## hydroxylated (101) face of α-cristobalite SiO2 with 4.9 OH nm⁻² present as single silanols, band of the Si-O stretch of OH bonded to Si (mixed with the motion of the slab's own bonds; the lower in wavenumber of 2 such; one mode per cell) at the reacting site after the step O-H* + SiMe2(NMe2)2 → O-SiMe(NMe2)2* + CH4, supercell cross-section 1.6 nm²
PBEsol results
remark: the product may have lower forms
average length of the stretching bonds: 1.642 Å

## NH2/NH-terminated β-Si3N4(0001) (6.0 NH2 nm⁻², 6.0 NH nm⁻²), band of the antisymmetric N-H stretch of weakly hydrogen-bonded NH2 bonded to Si (3 modes per cell) at the reacting site before the step N-H* + HfCp(NMe2)3 → N-Hf(C5H5)(NMe2)2* + HNMe2, supercell cross-section 1.5 nm²
rev-vdW-DF2 results
average length of the stretching bonds: 1.021 Å

## otherwise clean Si(001)-2×1, band of the Ge-H stretch of GeH bonded to three Si (one mode per cell) at the reacting site before the step Cl* + H* → HCl(g) (at neighbouring atoms of two dimers in one row (Si-Cl and Ge-H)), 2.4 nm² cell
PBEsol results
average length of the stretching bonds: 1.541 Å

## H/Ge(110) (H-capped everywhere but the reacting site), band of the Ge-H stretch of GeH bonded to three Ge (one mode per cell) at the reacting site before the step GeH4(g) → GeH3* + H* (at two bonded surface atoms (bare Ge and bare Ge)), supercell cross-section 1.4 nm²
rev-vdW-DF2 results
average length of the stretching bonds: 1.566 Å